compound	space group	system	method	remark	result
CuCsAs	C2/m	ε_biax = -1% in the (100) plane	PBEsol	-	electronic DOS in a window of about ±0.2 eV centered on the Fermi energy 0.678 states/eV per atom
Cu8W	I4/mmm	-	HSE12	-	electronic DOS in a window of about ±0.2 eV centered on the Fermi energy 0.321 states/eV per atom
Al2Ag2Sr	P4/nmm	-	r²SCAN	doubtful	electronic DOS in a window of about ±0.2 eV centered on the Fermi energy 0.478 states/eV per atom
NbO2	I4_1/amd	ε_biax = -3% in the (001) plane	LAK	-	electronic DOS in a window of about ±0.2 eV centered on the Fermi energy 0.193 states/eV per atom
L12 Pd3V	-	ε_biax = -0.5% in the (001) plane	AM05	-	electronic DOS in a window of about ±0.2 eV centered on the Fermi energy 1.149 states/eV per atom; spin polarization near the Fermi level 89.22 %; maximum spin magnetic moment on a single atom 1.278 Bohr magnetons; strain-induced change in total energy 0.690 meV atom⁻¹; mean biaxial stress (tension positive) -1.459 GPa
TiSiC2	R3m	-	HSE06	-	electronic DOS in a window of about ±0.2 eV centered on the Fermi energy 0.161 states/eV per atom
Ni3Pd2CuSn2	Pm	on the lattice of Ni3Au2CuSn2	vdW-DF-cx	-	electronic DOS in a window of about ±0.2 eV centered on the Fermi energy 0.612 states/eV per atom
AuRh7	Fm-3m	-	LDA+SOC	-	electronic DOS in a window of about ±0.2 eV centered on the Fermi energy 1.614 states/eV per atom
Ta2GaSe2	R-3m	-1.5% biaxial strain in the (0001) plane	OFR2	-	electronic DOS in a window of about ±0.2 eV centered on the Fermi energy 0.450 states/eV per atom
LuGe	Cmcm	cell parameters taken from YGe	HSE06	-	electronic DOS in a window of about ±0.2 eV centered on the Fermi energy 0.381 states/eV per atom; avg. Fermi velocity v_F 6.071 10⁵ m/s; Hill shear modulus 47.02 GPa; Young's modulus (Voigt–Reuss–Hill average) 114.0 GPa; ν_H 0.212; longitudinal sound velocity v_l (polycrystalline) 3.766 km/s
PtLa	P6_3/mmc	-	BEEF-vdW	-	electronic DOS in a window of about ±0.2 eV centered on the Fermi energy 0.572 states/eV per atom; avg. Fermi velocity v_F 4.919 10⁵ m/s
NiCuAl	Imma	at 1.5 GPa	PBEsol	-	electronic DOS in a window of about ±0.2 eV centered on the Fermi energy 0.497 states/eV per atom